First-principles data

Task: estimate the r2SCAN result for N_O in amorphous In-Ga-Zn-O (In:Ga:Zn = 1:3:2) (charge +1, as N bonded to an O, with O bonded to Ga at 1.99 Å, Zn at 2.02 Å, and N bonded to Zn at 1.88 Å, Ga at 1.90 Å, Zn at 2.08 Å) (remark: a learned potential made the glass).
Answer: R_O-N 1.478 angstrom, highest harmonic LVM wavenumber of the defect in a rigid host 848 cm⁻¹, Bader charge of that O -0.87 e and Bader charge of that N -0.87 e

Q: What does r2SCAN give for F-43m SiGe with [In_Si] = 1.5×10²¹ cm⁻³ (6.25% of Si sites) (neutral dopants arranged periodically in an ordered alloy, fixed undoped r2SCAN cell, without spin-orbit interaction) (remark: not checked against measurements)?
A: The energy of the VBM above the Fermi level for the undoped host at the same hole concentration, assuming rigid bands is 0.451 eV and the DOS at the Fermi level in the rigid-band approximation (undoped host, same hole density) is 5.5e+21 per eV per cm³.

Task: estimate the r2SCAN ΔSCF on r2SCAN+rVV10 geometries result for a surface Al atom (bonded to F and 3 N; 1.7 Å below the adsorbate-free surface's top heavy atom) beside reacted AlMe2Cl (split into C2H6Al (on Al and F) and Cl (on Al)) on F-covered AlN(0001) (3 F per 4 topmost Al) (areal coverage of 1.00 per square nanometer) (remark: its lab check passed, but had no case like this; the slab has an unscreened polarization field; the slab's own field lowers the top's lines by roughly 0.55 eV against the substrate's; its calibration, in a metal, may not carry over; other products may be lower).
Answer: Al 2p3/2 binding energy (referenced to the vacuum level of the adsorbate-free surface, calibrated to one measured line) 79.72 eV

Task: estimate the r2SCAN+rVV10//rev-vdW-DF2 result for CHCC on the mixed aluminum/cobalt-terminated CoAl (110) surface (remark: the same calculation in rev-vdW-DF2 missed its lab check; the slab's lower magnetic state isn't used).
Answer: reaction energy of formation from gaseous CH4 and gaseous H2 4.70 eV

Q: What does HSE06 give for Pca2₁ Hf0.5Zr0.5O2 with 6.25% Gd on cation sites, compensated by vacancies on 1.56% of O sites (zero stress, single Hf15Zr15Gd2O63 SQS, single domain, axis 1 ∥ long axis, axis 3 ∥ P (fluorite reference)) (remark: not checked against measurements)?
A: The piezoelectric strain constant d33 is -1.7 pm/V, the piezoelectric strain constant d31 is -3.5 pm/V, the piezoelectric strain constant d32 is -2.2 pm/V, the piezoelectric strain constant d15 is -3.8 pm/V, the piezoelectric strain constant d24 is 6.4 pm/V and the d33,f of a substrate-clamped film along the c axis is -3.31 pm/V.

Task: estimate the r2SCAN+rVV10 result for Br_S defect in a free-standing 1T-ZrS2 monolayer (remark: depends on the cell's size; not checked against measurements).
Answer: E_f (q = 0) vs. solid Br and α-S 0.18 eV

Task: estimate the r2SCAN+rVV10 result for the reaction SiH3* + H* → SiH2* + H2(g) (elimination from an adsorbed fragment; the group's H leaves with the other site's H) at two neighbouring top atoms (C-SiH3 and C-H) on otherwise hydrogen-covered (000-1) face of 4H-SiC (simulation cell of area 0.98 nm²) (remark: not checked against measurements).
Answer: reaction energy to the separated products 2.01 eV, reaction energy (to the adsorbed products, before desorption) 1.95 eV and desorption energy of the gaseous byproduct 0.06 eV

Task: estimate the r2SCAN+rVV10 result for germanium-doped tetragonal-phase Hf0.5Zr0.5O2 (P42/nmc), doping level 6.25% of cation sites (epitaxial constraint: polar phase (111), biaxial strain 0%, orientation of lowest energy for this phase, 1 SQS, Hf15Zr15Ge2O64).
Answer: mean Bader net atomic charge on germanium 2.49 e, mean Bader net atomic charge on hafnium 2.73 e, mean Bader net atomic charge on zirconium 2.70 e and mean Bader net atomic charge on oxygen -1.35 e